DFT results

## c-In₂O₃, N-Si pair (N_O–Si_In), charge +3, spin 1/2, on the In site with 6 O at a mean 2.19 Å, about C1 symmetry, nucleus: In with 5 O at 2.09 to 2.31 Å, 3.56 Å from the atom with the most spin
PBEsol on HSE06 geometries results
remark: the isotropic part lacks core polarization
¹¹⁵In isotropic hyperfine constant: -35.2 MHz
¹¹⁵In dipolar hyperfine coupling T (A∥ = A_iso + 2T): -0.24 MHz